DFT results

1. initially bare TiN(100), then modified (added H: 11.2 per nm²), recoil ejection of TiH from the surface, kick along the outward normal to the group TiH as a whole, which has 4 Ti-N and 1 Ti-H bonds to the surface and whose Ti lies 2.67 Å below the highest atom, 0.71 nm² cell at 0 K: r2SCAN mean length of its Ti-N bonds to the surface (before the kick) 2.10 Å, length of its Ti-H bond to the surface (before the kick) 2.11 Å, Ti-H bond length within the group (before the kick) 1.83 Å, total Bader charge of the group (before the kick) 1.14 e, Bader charge of the kicked Ti (before the kick) 1.72 e, mean Bader charge of the H bonded to it (before the kick) -0.69 e